crystal & case & functional & remark & harmonic frequency [1/cm] \\
\hline
α-cristobalite SiO2(101) with 4.9 single silanols per nm² & band of the bend of OH bonded to Si (the lower in wavenumber of 2 such; one mode per cell) at the reacting site after the step O-SiMe3* + SiH(NMe2)3 → O-SiH(NMe2)2* + SiMe3(NMe2) (earlier: SiMe3(NMe2) binds at O-H and loses NMe2 as HNMe2), 1.6 nm² cell & PBEsol & such values missed their lab check in r2SCAN+rVV10; the product may have lower forms & 1063 \\